## Hf$_{2}$Mn$_{4}$Ga$_{3}$C$_{3}$ in No. 15
r²SCAN results
sizes of spin moments (with spin-orbit coupling, Mn): 2.40 μB
net spin moment (with spin-orbit coupling): 0.07 μB per formula unit

## Li$_{4}$YNp$_{3}$S$_{8}$ in No. 166
r²SCAN results
sizes of spin moments (with spin-orbit coupling, Np): 3.48 μB
net spin moment (with spin-orbit coupling): 11.62 μB per formula unit

## Tl2Cr2TiSe6 in C2/m
r²SCAN+rVV10 results
sizes of spin moments (with spin-orbit coupling, Cr): 2.90 μB
net spin moment (with spin-orbit coupling): 6.00 μB per formula unit

## Y$_{2}$Ni$_{2}$Pt$_{5}$Al in No. 127
r²SCAN results
sizes of spin moments (with spin-orbit coupling, Ni): 0.21 μB
net spin moment (with spin-orbit coupling): 0.48 μB per formula unit

## Co$_{2}$NiIr in No. 119
r²SCAN results
sizes of spin moments (with spin-orbit coupling, Co): 2.06 μB
sizes of spin moments (with spin-orbit coupling, Ni): 0.75 μB
sizes of spin moments (with spin-orbit coupling, Ir): 0.86 μB
net spin moment (with spin-orbit coupling): 5.45 μB per formula unit

## Ta$_{2}$VPtN in No. 123
r²SCAN results
sizes of spin moments (with spin-orbit coupling, V): 1.28 μB

## Mn$_{2}$Pd$_{4}$InSn in No. 166
r²SCAN results
sizes of spin moments (with spin-orbit coupling, Mn): 4.20 μB
net spin moment (with spin-orbit coupling): 8.80 μB per formula unit

## Am$_{2}$Ge$_{2}$O$_{7}$ in No. 227
r²SCAN results
sizes of spin moments (with spin-orbit coupling, Am): 5.07 μB
net spin moment (with spin-orbit coupling): 11.69 μB per formula unit

## BaMg$_{3}$Au in No. 221
r²SCAN results
sizes of spin moments (with spin-orbit coupling, Ba): 0.22 μB
net spin moment (with spin-orbit coupling): 0.99 μB per formula unit

## Rb3Sc3CrTe8 in R-3m
r²SCAN+rVV10 results
sizes of spin moments (with spin-orbit coupling, Cr): 3.20 μB

## HfCoRhIn in F-43m
r²SCAN results
sizes of spin moments (with spin-orbit coupling, Co): 1.52 μB

## Fe$_{4}$BiAs$_{12}$ in No. 204
r²SCAN results
sizes of spin moments (with spin-orbit coupling, Fe): 1.33 μB

## Sc$_{2}$TiSnC in No. 123
r²SCAN results
sizes of spin moments (with spin-orbit coupling, Ti): 0.55 μB

## KMgPuBr$_{6}$ in No. 163
r²SCAN+U results
sizes of spin moments (with spin-orbit coupling, Pu): 4.65 μB
net spin moment (with spin-orbit coupling): 4.86 μB per formula unit

## V$_{2}$CoNiIr$_{2}$Al$_{2}$ in No. 115
r²SCAN results
sizes of spin moments (with spin-orbit coupling, V): 0.84 μB
sizes of spin moments (with spin-orbit coupling, Co): 1.62 μB
sizes of spin moments (with spin-orbit coupling, Ni): 0.71 μB
net spin moment (with spin-orbit coupling): 4.10 μB per formula unit

## Ni$_{2}$Pt$_{4}$Cu$_{3}$ in No. 12
r²SCAN results
sizes of spin moments (with spin-orbit coupling, Ni): 0.94 μB
sizes of spin moments (with spin-orbit coupling, Pt): 0.21 μB
net spin moment (with spin-orbit coupling): 2.57 μB per formula unit